Computed values

formula	space group	case	method	remark	result
TiNiSi2	P4/nmm	-	r2SCAN	-	V/N 13.2 Å³/atom
ScPtAl	P-62m	-	PBEsol	-	V/N 17.2 Å³/atom
CsInW2O8	P-3m1	-3% (10-10) biaxial strain	PBEsol	without LO-TO splitting	highest optical phonon frequency at Γ 1008 1/cm
Li2BiSbSe4	P2/m	-	PBEsol	without LO-TO splitting	highest optical phonon frequency at Γ 239 1/cm